Computed values

| Crystal | Space group | System | Method | Remark | Result |
|---|---|---|---|---|---|
| amorphous As2Se3 | - | one triplet O2 molecule, at one cell's bottleneck, centred 1.95 Å from the nearest atom of the undisturbed glass, closest contact O to As 2.74 Å | r²SCAN+rVV10 | a learned potential made the glass; the search can miss sites where the gas takes an electron or reacts; the top is approximate, as no saddle converged | hop length d over the migration barrier 2.2 Å; largest net host-atom displacement for the hop across the barrier 1.4 Å; energy barrier for that single jump from its higher-energy side at coarser settings 0.03 eV; activation energy for that single hop out of the deeper well (coarser computational settings) 0.24 eV |
| cyclo[CCCH2CH2CCHCH2CH]* on Ir(100) | - | - | rev-vdW-DF2 | - | Bader charge on the adsorbate (net) -0.54 e; work-function difference between the surface with and without the adsorbate, one adsorbate per 1.19 nm² -0.97 eV; highest unscaled harmonic adsorbate frequency ω_max 3021 1/cm |
| clean m-ZrO2(-111) | - | surface Zr atom (bonded to 5 O, and to C of the adsorbate; 1.0 Å below the adsorbate-free surface's top heavy atom) beside reacted CF2 (split into CF (on O and Zr) and F (on Zr)), coverage 0.75 per nm² | r²SCAN ΔSCF on r²SCAN+rVV10 geometries | its lab check passed, but had no case like this; its calibration, in a metal, may not carry over; other products may be lower; less sure for a transition metal in a compound | Zr 3d5/2 binding energy (referenced to the vacuum level of the adsorbate-free surface, calibrated to one measured line) 186.67 eV |
| aqueous reaction [VO(H2O)5]2+ + C2H4O7P24- ⇄ [VO(C2H5O7P2)(OH)(H2O)2]2- + 2 H2O | - | ligand, in any protonation state: 1-hydroxyethane-1,1-diphosphonate | PBE0-D3(BJ)/SMD//B3LYP-D4 with 12 explicit outer waters | the same calculation in ωB97M-V/SMD missed its lab check; the method's mean absolute error on like measurements is 3.3 log units; a structure keeps a stray imaginary mode | lg K for complex formation at 25 °C 21.2 |
| hydroxylated α-cristobalite SiO2(101) (single silanols, 4.9 OH/nm²) | - | band of the Mo-O stretch of O bonded to Mo and Si (mixed with the Si-O stretch of O bonded to Mo and Si; one mode per cell) at the reacting site before the step O-MoCl4* + AlMe3 → O-MoMeCl3* + AlMe2Cl (earlier: MoCl5 binds at O-H and loses Cl as HCl), 1.6 nm² cell | DFT-PBEsol | such values missed their lab check in r2SCAN+rVV10 | ω_harm 949 1/cm |
| cleavage of the Si–O bond by H3PO4 in water for the Si(OH)3-OSi(OSiH3)3 cluster model of SiO2 | - | 3 further explicit waters, etchant at 1 mol/L, associative path | LC-ωPBE-D3(BJ)/SMD//B3LYP-D4 | this method missed its lab check | ΔG_RC relative to isolated reactants (T = 25 °C) 16.9 kJ/mol; ΔG‡(TS1) vs. separated reactants (Si–O formation, 25 °C) 51.9 kJ/mol; ΔG(INT1, adduct) at 25 °C relative to separated reactants 49.1 kJ/mol; Gibbs free energy of the second transition state (H transfer) relative to the separated reactants at 25 °C 59.2 kJ/mol; G_rel of intermediate 2 (adduct, 25 °C, reference: reactants at infinite separation) 60.4 kJ/mol; ΔG‡ for Si-O bond cleavage via TS3 measured from the separated reactants at 25 °C 69.0 kJ/mol |
| SiH2Cl2* → SiH2Cl* + Cl* over Si-terminated Mo3Si(110) in the presence of 3.7 PF3 per nm² | - | 1.35 nm² cell | harmonic transition-state theory on optB88-vdW//rev-vdW-DF2 | the same calculation in rev-vdW-DF2 missed its lab check on clean surfaces' barriers; the layer rearranges into a higher form than its reference, and a lower one may exist | log10 of the reverse rate constant in s⁻¹ at 300 °C, per site at unit coverages 7.4; base-10 logarithm of the reaction probability per incident gas molecule at 300 °C, if not blocked by the layer -1.6 |
| antipolar orthorhombic (Pbca) Hf0.5Zr0.5O2 with Zn on 3.12% of the cation sites and compensating vacancies on 1.56% of the O sites | - | clamped to the polar phase's (111) plane at -2% biaxial strain, in its own lowest orientation, one quasi-random Zr16Hf15ZnO63 cell | DFT-r2SCAN | not checked against measurements | energy relative to the polar orthorhombic Pca2_1 film -16.6 meV per formula unit |
| Si(111), with one OH on each top Si atom | - | band of the O-H stretch of OH bonded to Si (5 modes per cell) at the reacting site before the step O-H* + MoO2Cl2 → O-MoO2Cl* + HCl, 1.2 nm² cell | rev-vdW-DF2 | not checked against measurements; an idealized termination | infrared intensity per cell for polarization perpendicular to the surface 68 km/mol |
| parallel heterobilayer of CdCl2 on GaSe with AbbA BcA stacking | - | sites lettered from the bottom, anions in capitals, strained to a common lattice | HSE06 on r²SCAN+rVV10 geometries | not checked against measurements | calculated band gap 2.65 eV |
| c-BN | - | point defect Mn_B, charge 0, spin 2, about D2d symmetry, nucleus: B with 4 N at 1.54 to 1.58 Å, 2.6 Å from the atom with the most spin, mean of 8 alike | DFT-HSE06 | the ground state is unsure; the sign means little, as η is near 1 | ¹¹B quadrupolar coupling constant C_Q -0.24 MHz; EFG asymmetry parameter η 0.97 |
| wurtzite GaN | P6_3mc | P_N–Va_N, net spin 0 μB at charge +3 and 1 μB at charge +2 | DFT-HSE06 | one charge is never the lowest (negative U); such values missed their lab check | E_rel (q = +3, from the q = +2 geometry) 0.82 eV; Huang–Rhys factor on the q = +3 potential energy surface, starting from the q = +2 structure 38; energy of the effective phonon mode at charge +3, 1D configuration coordinate for the +3/+2 transition 19 meV; E_rel (q = +2, from the q = +3 geometry) 0.92 eV; Huang–Rhys factor on the q = +2 potential energy surface, starting from the q = +3 structure 40; energy of the effective phonon mode at charge +2, 1D configuration coordinate for the +3/+2 transition 20 meV |
| polar orthorhombic HfO2 whose cation sites are 3.12% Al and 3.12% Y, with 1.56% of the O sites vacant to compensate | - | stress-free, one quasi-random Hf30AlYO63 cell, uniform polarization reversal with the polar and spacer layers swapping roles | DFT-r2SCAN | not checked against measurements | end-point energy difference of the switching path (final minus initial) at fixed dopant arrangement 20.7 meV per formula unit; spontaneous polarization P_s (half the switched charge along c) 45.2 μC/cm² |
| Ga2O3 in the amorphous phase | - | O atom (neighbours Ga at 1.83 Å (which has 4 O), Ga at 1.85 Å (4 O), Ga at 1.86 Å (5 O); 2.79 Å from the defect) at an O vacancy (charge +2; the missing O was bonded to 2 Ga; nearest metals Ga at 2.5 Å, Ga at 2.9 Å, Ga at 3.2 Å, Ga at 3.4 Å and Ga at 3.6 Å), 1 eV broadening, energy scale calibrated to ZnO's measured peak | r²SCAN with half a core hole | such values missed their lab check; a learned potential made the glass; includes a lasting rearrangement of the glass | X-ray absorption onset E_onset at the O K edge (0.25 Mb criterion) 533.62 eV; centroid energy of the O K-edge absorption spectrum between 528 and 548 eV 539.53 eV; E_peak (O K-edge XAS, peak 1 of 3) 535.7 eV; O K-edge NEXAFS peak energy (2nd peak out of 3) 537.5 eV; O K-edge XANES peak position (peak 3 of 3) 541.3 eV |
| Co replacing Si at the (211) twin in C11b-structured WSi2 | - | one solute atom per 0.85 nm² | RPBE | not checked against measurements | Rice-Wang change in work of separation per solute atom, solute left in its as-cleaved position (negative if embrittling) 2.39 eV |
| cubic GaP | F-43m | Si_P at the Ga-core Lomer edge dislocation, Burgers vector 1/2⟨110⟩, line along ⟨110⟩, glide plane (001), core structure: 5/7 ring, one defect per 15.4 Å of line | HSE06 on r²SCAN geometries | not checked against measurements; includes the potential of a charged line, which depends on the cell; the crystal between the cell's cores is strongly sheared | core-site defect level (+1/-1) above bulk E_v 0.71 eV |
| amorphous oxide of Ga and Zn in the atomic ratio 2:1 | - | Zn atom (bonded to 4 O; 3.91 Å from the defect) at an O vacancy holding one H (charge +1; as H on metal; the missing O was bonded to 2 Ga and 1 Zn; nearest metals Ga at 2.1 Å, Zn at 2.4 Å, Ga at 2.5 Å, Ga at 2.6 Å and Zn at 3.2 Å) | DFT-r2SCAN | such values missed their lab check; a learned potential made the glass | ⁶⁷Zn quadrupolar coupling constant C_Q 23.5 MHz; EFG asymmetry parameter η 0.54 |
| Si_W-V_Se defect pair in a free-standing 2H-WSe2 monolayer | - | - | rev-vdW-DF2 | a lower bound, as the guest's own compounds aren't counted; not checked against measurements | formation energy in charge state 0, W-rich conditions, with Si in equilibrium with diamond-structure Si 4.11 eV; formation energy in charge state 0, Se-rich conditions, with Si in equilibrium with diamond-structure Si 3.37 eV |
| aqueous cleavage of the Si-Si bond of SiH(OSiH3)(SiH3)-SiH3 (a cluster model of silicon's native oxide) by acid hydrolysis with H3O⁺ | - | 3 further explicit waters, etchant at 1 mol/L, direct path with no adduct | ωB97M-V/C-PCM//B3LYP-D4 | this method missed its lab check; probably too high, as the hydronium must stay beside the bond | ΔG_RC relative to isolated reactants (T = 25 °C) 47.9 kJ/mol; relative free energy of the TS (Si-O formation, Si-Si cleavage and 2 H transfers, separated reactants = 0, 25 °C) 175.8 kJ/mol; relative Gibbs energy of the post-reaction complex (25 °C, separated reactants as zero) -46.3 kJ/mol |
| wurtzite AlN | P63mc | Hf on Al's site next to a vacancy of Al, charge 0, spin 1, about Cs symmetry, nucleus: Hf with 5 N at 1.95 to 2.60 Å, part of the defect, 4.3 Å from the atom with the most spin | PBEsol on HSE06 geometries | - | spin-up minus spin-down electron count in the atom's Voronoi cell 0.010 electrons |
| bare wurtzite ZnO(10-10) | - | ordered monolayer of the carboxylic acid C7H6O2 (R-COOH → RCOO* + H*, R = phenyl, H* on a surface anion) | optB88-vdW on rev-vdW-DF2 geometries | not checked against measurements; a small difference, which magnifies errors | reaction energy per additional molecule as coverage goes from 2.39 to 2.98 nm⁻² (negative if favourable) -3.2 eV; reaction energy per additional molecule as coverage goes from 2.98 to 3.98 nm⁻² (negative if favourable) -1.8 eV |
| gaseous V(tBu)Cl3 | - | name: (tert-butyl)trichlorovanadium | G0W0@ωB97X-D3(BJ)//ωB97X-D3(BJ) | not checked against measurements | electron binding energy of occupied level 1, numbered downward from the highest with degenerate levels taken together 9.1 eV; electron binding energy of occupied level 2, numbered downward from the highest with degenerate levels taken together 9.7 eV; electron binding energy of occupied level 3, numbered downward from the highest with degenerate levels taken together 9.8 eV; electron binding energy of occupied level 4, numbered downward from the highest with degenerate levels taken together 11.1 eV; electron binding energy of occupied level 5, numbered downward from the highest with degenerate levels taken together 11.5 eV; electron binding energy of occupied level 6, numbered downward from the highest with degenerate levels taken together 11.5 eV |
| parallel two-layer stack with HfSe2 (AbC) below and MgBr2 (AbC) above | - | sites lettered from the bottom, anions in capitals, strained to a common lattice | HSE06 on r²SCAN+rVV10 geometries | not checked against measurements | valence-band maximum (VBM) at Γ vs. vacuum above the slab -6.087 eV; layer 1 character of the valence-band maximum (bottom layer = 1) 100 %; layer 2 character of the valence-band maximum (bottom layer = 1) 0.00 %; M-valley conduction band edge E_c relative to the vacuum level on the upper side -4.707 eV; projected weight of the lowest-energy conduction band state on layer 1 from the bottom 100 %; projected weight of the lowest-energy conduction band state on layer 2 from the bottom 0.00 % |
| α-Al2O3 | R-3c | Ca_Al–Zr_Al, charge +2, spin 1, about C1 symmetry, nucleus: Al with 6 O at 1.80 to 2.19 Å, 2.19 Å from the atom with the most spin | DFT-HSE06 | - | e²qQ/h of ²⁷Al -6.51 MHz; EFG asymmetry parameter η 0.84; spin-up minus spin-down electron count in the atom's Voronoi cell -0.006 electrons; s-projected spin magnetization within the atom's PAW sphere -0.003 electrons; p-projected spin magnetization within the atom's PAW sphere -0.004 electrons; N_d↑ − N_d↓ in the atom's PAW sphere -0.001 electrons |